According to DFT-HSE06, a neutral Al vacancy (next to 6 Al, 2 Ni and 4 Ti) in Ti4NiAl7 in Immm (36-atom cell, from the pure elements) (remark: doubtful: it includes the strain energy of another functional's geometry) has a formation energy of 2.94 eV.
At the DFT-r2SCAN level, a neutral nitrogen interstitial defect in Cu6Pd6La in C2/m, No. 12 (26-atom supercell, referenced to the pure elements) shows a formation energy of 1.33 eV.
At the vdW-DF-C09 level, a neutral Sn vacancy (site 6 of 6) in Sn6Ge5Si in P3m1 (36-atom cell, from the pure elements) (remark: doubtful: it includes the strain energy of another functional's geometry) shows a formation energy of 0.21 eV.
According to DFT-r2SCAN, a neutral arsenic monovacancy (5-fold site) in InIr4La2As3 in P-4m2, No. 115 (30-atom supercell, referenced to the pure elements) has a formation energy of 3.08 eV.
According to DFT-r2SCAN, a neutral copper monovacancy (site 1 of 4) in Bi3Sn3Cu4Au2 in P3m1, No. 156 (36-atom supercell, referenced to the pure elements) has a formation energy of 0.16 eV.
At the DFT-HSE06 level, a neutral gold monovacancy (next to 6 Au, 2 La and 4 Zn) in Zn5Au7La in C2, No. 5 (26-atom supercell, referenced to the pure elements) (remark: doubtful: it includes the strain energy of another functional's geometry) shows a formation energy of 0.86 eV.
At the DFT-HSE06 level, a neutral phosphorus-on-gallium antisite (site 3 of 5) in Ga5N3P2 in R3m, No. 160 (30-atom supercell, referenced to the pure elements) (remark: doubtful: it includes the strain energy of another functional's geometry) shows a formation energy of 1.61 eV.
At the r²SCAN+D3(BJ) level, a neutral gold monovacancy in AuAgS in P21/m, No. 11 (36-atom supercell, referenced to the pure elements) (remark: doubtful: it includes the strain energy of another functional's geometry) shows a formation energy of 0.99 eV.